First-principles data

Compound	Symmetry	Functional	Calculated widest gap near the Fermi level [eV]	Calculated gap between filled and empty levels [eV]
SnSi5C6	P3m1, trigonal	HSE06@PBE	1.791	1.791